Computed values

LDA gives PbGeO2 [P4/nmm] (remark: doubtful: it includes the strain energy of another functional's geometry) a formation energy of -1.25 eV/atom.
PBE+U gives Na2V6O13 [C2/m] a formation energy of -2.41 eV/atom.
revPBE+D3(BJ) predicts that InGa3Al2As6 [P3m1] has a formation energy of -0.26 eV/atom.
SevenNet-l3i5 (machine-learned potential) predicts that InHgO [P4/mmm] (remark: doubtful: it relaxed to a cell whose proportions differ from the given one's by over 8%) has a formation energy of -0.22 eV/atom.
PBEsol gives GaAl4As4Bi [R3m] a formation energy of -0.29 eV/atom.
PET-OMAD-S+D3(BJ) (machine-learned potential) predicts that GeHf2N4 [P21/m] has a formation energy of -1.12 eV/atom.
MACE-MPA-0 (machine-learned potential) gives Ir2Hg2O7 [Fd-3m] a formation energy of -0.76 eV/atom.
PBEsol predicts that CoNiSn2 [Pnnm] has a formation energy of -0.20 eV/atom.